Task: estimate the detailed balance with unit sticking on optB88-vdW//rev-vdW-DF2 result for BH2Cl adsorbed on Co(0001) (remark: the same calculation in rev-vdW-DF2 missed its lab check on binding energies).
Answer: log10(k$_{des}$/s⁻¹) at 200 °C -2.5, log10(k$_{des}$/s⁻¹) at 300 °C 0.9 and log10(k$_{des}$/s⁻¹) at 400 °C 3.2